r2SCAN+D3(BJ) run on In₂Sb₂TeS₅ in Cm finished: E_f = -0.47 eV per atom
LDA run on Hf₅S₃Se₅Te₂ in P3m1, I(Se) (site 2 of 5), 1 in every 15 substituted finished: electronic DOS in a window of about ±0.4 eV centered on the Fermi energy = 0.237 states/eV per atom
HSE06 run on RhAl₃ in P6₃/mmc, (0001) surface plane, 7.7 Å thin film finished: computed electronic band gap = 0.00 eV
r2SCAN run on Y3GaSe2 in Immm, (010) surface, 8.6 Å film finished: electron work function = 3.31 eV
optB88-vdW run on Ti₅NbCo₄ in P4/mmm, (110) surface plane, 4.2 Å thin film finished: electronic DOS in a window of about ±0.2 eV centered on the Fermi energy = 1.081 states/eV per atom, highest spin moment of any atom = 0.002 μB
SOGGA11 run on Nb₂O₅ in P1̄, Sn(Nb), 1 in every 8 substituted (remark: doubtful: it includes the strain energy of another functional's geometry) finished: ΔE_sub = 6.03 eV
MS1 run on Sr₂CoCuP₂ in P6̄m2 (remark: doubtful) finished: highest spin moment of any atom = 1.265 μB
r2SCAN run on BaCaBiBr in R3̄m, neutral V(Br), vs. pure elements, 32 atoms/cell finished: defect formation enthalpy ΔH_f = 4.41 eV
HSE06 run on Sr₅AgZn₄ in P4/mmm, (101) surface plane, 11.2 Å thin film finished: electronic DOS in a window of about ±0.2 eV centered on the Fermi energy = 0.601 states/eV per atom
LDA run on CdZn2Te3 in Imm2, (010) surface, 6.6 Å film finished: EA = 3.97 eV
OFR2 run on TaNbSi₃C₅ in P3m1 finished: electronic DOS in a window of about ±0.4 eV centered on the Fermi energy = 0.327 states/eV per atom
r2SCAN run on Sc₄GeBiTe₂ in P2/m finished: V/N = 24.9 Å³/atom
r2SCAN run on YZr₂Cu₉ in R3̄m finished: unit-cell parameter a = 5.018 angstrom, c = 24.25 angstrom
HISS run on Sr₂MgZnBi₄ in I4̄m2, (100) surface plane, 6.8 Å thin film (remark: doubtful: it includes the strain energy of another functional's geometry) finished: surface energy = 0.67 J/m2
r2SCAN run on Ir₂Pt in P3̄m1, (0001) surface plane, 6.7 Å thin film finished: surface energy = 2.82 J/m2
PET-OMat-S (machine-learned potential) run on In2MnTeO8 in Cmmm (remark: without LO-TO splitting) finished: highest Γ-point phonon frequency = 710 1/cm
PBEsol run on InAl2As3 in Cm finished: orientationally averaged effective hole mass (harmonic average) = 0.174 m₀
r2SCAN run on ScTi₂Ga₄ in I4/mmm, (101) surface plane, 16.6 Å thin film finished: computed electronic band gap = 0.00 eV
PBEsol run on BeZn₃Te₄ in I4̄2m finished: V/N = 26.3 Å³/atom
SevenNet-l3i5 (machine-learned potential) run on Sn₂HgS₃ in I4/mmm, (100) surface plane, 8.1 Å thin film finished: surface energy = 0.06 J/m2
HSE06 run on NiSe₂ in I4₁/amd, (001) surface plane, 9.7 Å thin film finished: computed electronic band gap = 0.00 eV
r2SCAN+D3(BJ) run on In₅Ga₃Se₅S₃ in P3m1, N(S) (site 1 of 3), 1 in every 9 substituted finished: unit-cell parameter a = 3.838 angstrom, c = 32.43 angstrom, average distance from the dopant site to its 3 nearest neighbors = 1.960 angstrom, relative variation of the volume per atom = -2.328 %
LDA run on MgCd₃S₃Se in P3m1, (112̄0) surface plane, 6.2 Å thin film (remark: doubtful: it includes the strain energy of another functional's geometry) finished: surface energy = 0.53 J/m2
LDA run on CdHg₆ZnS₈ in P4̄2m, neutral Zn(Hg) (site 3 of 3), vs. pure elements, 32 atoms/cell (remark: doubtful: it includes the strain energy of another functional's geometry) finished: defect formation enthalpy ΔH_f = -0.86 eV